PBEsol gives trigonal La<sub>3</sub>Rh<sub>9</sub>B<sub>2</sub>Ge (P-3m1, #164) a density of states within about 0.4 eV of the Fermi energy of 0.556 states/eV per atom, a polycrystalline shear modulus in the Voigt-Reuss-Hill approximation of 33.98 GPa, a VRH Young's modulus of 95.43 GPa, an elastic modulus C<sub>11</sub> of 215.9 GPa, an elastic modulus C<sub>12</sub> of 133.4 GPa and an elastic modulus C<sub>13</sub> of 154.4 GPa.

r2SCAN gives rock-salt VN (Fm-3m, #225) a density of states within about 0.4 eV of the Fermi energy of 0.867 states/eV per atom.

r2SCAN+SOC predicts that the Ru<sub>Rh</sub> defect in hexagonal Sc<sub>3</sub>Rh<sub>2</sub>In<sub>3</sub> (P-62m, #189) (1 out of 6) has a density of states within about 0.4 eV of the Fermi energy of 0.600 states/eV per atom.

r2SCAN gives the Sn<sub>Cr</sub> (q = 0) defect in hexagonal CrSnO<sub>2</sub> (P6<sub>3</sub>/mmc, #194) (cell size N<sub>atoms</sub> = 32) a density of states within about 0.4 eV of the Fermi energy of 0.116 states/eV per atom, a spin polarization P close to the Fermi level of 3.98 %, a total magnetization of the cell of 20.86 Bohr magnetons and a maximum site-projected spin moment of 2.621 Bohr magnetons.

PBEsol predicts that Zn2In3MnS8 (R-3m) has a density of states within about 0.4 eV of the Fermi energy of 0.191 states/eV per atom, a spin polarization P close to the Fermi level of 44.60 % and a maximum site-projected spin moment of 3.556 Bohr magnetons.

HSE06 gives the Pt<sub>Si</sub> defect in hexagonal YSi<sub>2</sub> (1 out of 16) a density of states within about 0.4 eV of the Fermi energy of 0.370 states/eV per atom.

GFN1-xTB (tight binding) predicts that the Se<sub>i</sub> (q = 0) defect in monoclinic NaTi<sub>5</sub>Se<sub>8</sub> (C2/m, #12) (cell size N<sub>atoms</sub> = 28) has a density of states within about 0.4 eV of the Fermi energy of 2.306 states/eV per atom.

r2SCAN gives TiCu2Al4 (R3m) a density of states within about 0.4 eV of the Fermi energy of 0.473 states/eV per atom.

MVS predicts that Si4CGe3 (Pmm2) has a density of states within about 0.4 eV of the Fermi energy of 0.041 states/eV per atom.

HSE06 predicts that MoSi2C3 (P63mc) has a density of states within about 0.4 eV of the Fermi energy of 0.206 states/eV per atom.

LDA predicts that the Zn<sub>Ni</sub> defect in monoclinic MgLaNi<sub>2</sub>Si<sub>2</sub> (C2/m, #12) (1 out of 8) has a density of states within about 0.4 eV of the Fermi energy of 0.554 states/eV per atom.

r2SCAN+SOC gives monoclinic RbTi<sub>5</sub>Se<sub>8</sub> (C2/m, #12) a density of states within about 0.4 eV of the Fermi energy of 0.657 states/eV per atom.

PBEsol predicts that the Va<sub>In</sub> (q = 0) defect (site 2 of 4) in monoclinic CaCu<sub>4</sub>In<sub>8</sub> (C2/m, #12) (cell size N<sub>atoms</sub> = 26) has a density of states within about 0.4 eV of the Fermi energy of 0.335 states/eV per atom.

r2SCAN+SOC predicts that the Y<sub>Pa</sub> defect in tetragonal PaP<sub>2</sub> (P4/nmm, #129) (1 out of 8) (remark: doubtful) has a density of states within about 0.4 eV of the Fermi energy of 0.659 states/eV per atom.

rev-vdW-DF2 gives the Va<sub>Mo</sub> (q = 0) defect in hexagonal MoTiTe<sub>4</sub> (P-6m2, #187) (cell size N<sub>atoms</sub> = 24) a density of states within about 0.4 eV of the Fermi energy of 0.740 states/eV per atom.

HSE06 gives ZrRh5P (P4/mmm) a density of states within about 0.4 eV of the Fermi energy of 0.484 states/eV per atom.